Calculated properties

Nb2VW8 (C2/m)
functional: DFT (r2SCAN)
shear modulus: 123 GPa
Young's modulus: 323 GPa
Poisson ratio: 0.31
density: 16.1 g/cm³
hydrostatic bulk modulus: 279 GPa
universal anisotropy index: 0.13

Sr2Ag3InSn4 (P-4m2)
functional: DFT (r2SCAN)
shear modulus: 22.8 GPa
Young's modulus: 60.1 GPa
Poisson ratio: 0.32
density: 6.91 g/cm³
hydrostatic bulk modulus: 55.2 GPa
universal anisotropy index: 0.14

thio-LISICON Li4GeS4
functional: DFT (r2SCAN)
shear modulus: 17.7 GPa
Young's modulus: 45.5 GPa
Poisson ratio: 0.28
density: 2.26 g/cm³
hydrostatic bulk modulus: 34.7 GPa
universal anisotropy index: 0.22
expt.: density = 2.255 g/cm³ (orthorhombic, X-ray density)

MgMn4O8 (R-3m)
functional: r2SCAN+U
shear modulus: 68.8 GPa
Young's modulus: 170 GPa
Poisson ratio: 0.23
density: 4.24 g/cm³
hydrostatic bulk modulus: 96.9 GPa
universal anisotropy index: 1.0